Computed values

polar orthorhombic (Pca21) ZrO2 with La on 3.12% of the cation sites and H on 1.56% of the anion sites, stress-free, one quasi-random Zr31LaO63H cell | r2SCAN+rVV10 | Bader charge of La (average) 2.12 e | Bader charge of Zr (average) 2.69 e | Bader charge of O (average) -1.34 e | Bader charge of H (average) -0.62 e
alpha-Al$_{2}$O$_{3}$, Ga$_{\mathrm{Al}}$–C$_{\mathrm{Al}}$ complex, in its lowest form at each charge | hybrid DFT (HSE06) (remark: not checked against measurements) | V$_{rel}$ (q = +3, E$_{F}$ = VBM) 8.9 Å3 | ΔV$_{rel}$ (q = +3, E$_{F}$ = E$_{C}$) 33.6 Å3
Si(110) with a single hydrogen atom chemisorbed on each first-layer silicon atom, etch step (*Si)(*SiH)Si(OH)2 + H2O(g) → (*Si)Si(OH)3 + *SiH2 (H2O breaking the Si-Si chain bond; once the site has reacted with 1 H2O), 1.25 nm² cell | HSE06-D3(BJ)//r2SCAN+rVV10 with a ωB97M-V cluster correction (remark: not checked against measurements) | energy change on adsorption of the intact reactant (negative if bound) -0.44 eV | energy change on forming the product from the separated reactants -0.48 eV
amorphous indium gallium zinc oxide with an atomic ratio of In:Ga:Zn = 1:4:1, Ga atom (neighbours O at 1.82, 1.85, 1.87 and 1.90 Å; nearest metal Zn at 2.98 Å), defect-free, quenched sample 5 | LAK ΔSCF on r2SCAN geometries (remark: not checked against measurements; a learned potential made the glass) | E$_{B}$(Ga 2p) − ⟨E$_{B}$(Ga 2p, defect-free film)⟩ -0.06 eV